- cadmium oxide CdO, thin film exposing the (110) face, thickness: approx. 9 Å: HSE06@PBE calculated band-gap energy 1.39 eV
- yttrium aluminum nitride YAl<sub>4</sub>N<sub>5</sub> (space group Immm, #71): PET-MAD-S 1.6 (machine-learned potential) volume 9.7 Å³ per atom